First-principles data

Task: estimate the DFT-PBE result for neutral Tl_{In} (site 2 of 2) in trigonal TlInN2 (space group P3m1) (simulation box of 32 atoms).
Answer: calculated ε(lowest unoccupied) − ε(highest occupied) 0.000 eV

Task: estimate the DFT (LDA) result for tetragonal InAlPSb (space group P-4m2).
Answer: calculated ε(lowest unoccupied) − ε(highest occupied) 0.080 eV

Q: What does PBE0 give for Mn substituting for Sc in ScZnInO4 (space group Imma) (1 in 4)?
A: The calculated ε(lowest unoccupied) − ε(highest occupied) is 2.849 eV, the total spin moment m_s of the cell is 4 μ_B and the largest on-site spin moment is 3.801 μ_B.

Q: What does DFT (LDA) give for B_{C} (site 2 of 7) in rhombohedral SnSi6C7 (space group R3m) (4.76% B-doped)?
A: The calculated ε(lowest unoccupied) − ε(highest occupied) is 0.000 eV.

Q: What does DFT-HSE06 give for InGa5P5Sb (space group P3m1)?
A: The calculated ε(lowest unoccupied) − ε(highest occupied) is 0.175 eV.

Task: estimate the MS2 result for a neutral Al-on-As antisite (site 6 of 6) in In2Ga3AlAs6 (space group P1) (24-atom cell) (remark: doubtful: the moment doesn't fit the electron count, so bands are partly filled on this k-mesh).
Answer: calculated ε(lowest unoccupied) − ε(highest occupied) 0.000 eV

Task: estimate the r2SCAN0 result for neutral V_{O} (next to 3 Sn and 1 Zn) in monoclinic MgSn3Zn2O6 (space group Pm) (simulation box of 24 atoms) (remark: doubtful: the step to a band edge, which was taken from another method's bands, may not hold here).
Answer: calculated ε(lowest unoccupied) − ε(highest occupied) 0.000 eV

Task: estimate the DFT-PBE result for neutral V_{Mn} in K2NiF4-type Sr2MnO4 (simulation box of 28 atoms).
Answer: calculated ε(lowest unoccupied) − ε(highest occupied) 0.000 eV

Task: estimate the revPBE result for neutral P_{Nb} in tetragonal NbP (space group I41md) (simulation box of 36 atoms).
Answer: calculated ε(lowest unoccupied) − ε(highest occupied) 0.000 eV

Task: estimate the PBE0 result for graphite (C) (space group P63/mmc).
Answer: calculated ε(lowest unoccupied) − ε(highest occupied) 0.000 eV

Q: What does PBE0@PBE give for orthorhombic Li16BC15 (space group Fmm2)?
A: The calculated ε(lowest unoccupied) − ε(highest occupied) is 2.864 eV and the largest on-site spin moment is 0.137 μ_B.

Task: estimate the DFT (LDA) result for Fe_{Ga} in chalcopyrite InGaP2 (1 out of 8) (remark: doubtful: the moment doesn't fit the electron count, so bands are partly filled on this k-mesh).
Answer: calculated ε(lowest unoccupied) − ε(highest occupied) 0.000 eV

Task: estimate the DFT (LDA) result for Cu substituting for Cd in CdCr2S4 (space group I41/amd) (1 in 4) (remark: doubtful: the moment doesn't fit the electron count, so bands are partly filled on this k-mesh).
Answer: calculated ε(lowest unoccupied) − ε(highest occupied) 0.000 eV

Q: What does DFT-r2SCAN give for a neutral As-on-B antisite (site 9 of 9) in B12P6As3BiSb2 (space group Pm) (24-atom cell)?
A: The calculated ε(lowest unoccupied) − ε(highest occupied) is 0.000 eV.

Task: estimate the DFT-PBEsol result for Cl substituting for S in a sheet of GeSSe (1 in 12).
Answer: calculated ε(lowest unoccupied) − ε(highest occupied) 0.000 eV

Q: What does BLYP+D3 give for a neutral In-on-Te antisite (next to 3 In) in In3GaTe2Se2 (space group P3m1) (32-atom cell)?
A: The calculated ε(lowest unoccupied) − ε(highest occupied) is 0.000 eV.

Task: estimate the DFT-PBEsol result for cubic SiGe7 (space group P-43m).
Answer: calculated ε(lowest unoccupied) − ε(highest occupied) 0.172 eV

Task: estimate the PBE0 result for neutral V_{Se} (site 2 of 2) in trigonal Hg6SSe2Te3 (space group P3m1) (simulation box of 36 atoms).
Answer: calculated ε(lowest unoccupied) − ε(highest occupied) 0.000 eV

Task: estimate the rev-vdW-DF2 result for trigonal GeBiSb3Te7 (space group P3m1).
Answer: calculated ε(lowest unoccupied) − ε(highest occupied) 0.172 eV

Task: estimate the DFT-PBEsol result for Ca substituting for Y in YSc2InN4 (space group I-4m2) (1 in 4).
Answer: calculated ε(lowest unoccupied) − ε(highest occupied) 0.000 eV

Task: estimate the DFT-PBEsol result for rhombohedral Y2PtNiBi2 (space group R3m).
Answer: calculated ε(lowest unoccupied) − ε(highest occupied) 0.000 eV

Task: estimate the DFT-PBE result for SnSi6C (space group P1).
Answer: calculated ε(lowest unoccupied) − ε(highest occupied) 0.000 eV

Task: estimate the rev-vdW-DF2 result for Sb substituting for Se in WMoSe2Te2 (space group P-6m2) (25% Sb).
Answer: calculated ε(lowest unoccupied) − ε(highest occupied) 0.000 eV

Q: What does DFT-PBE give for N_{O} (site 4 of 4) in monoclinic MgZn3O4 (space group Pm) (25% N-doped)?
A: The calculated ε(lowest unoccupied) − ε(highest occupied) is 0.000 eV.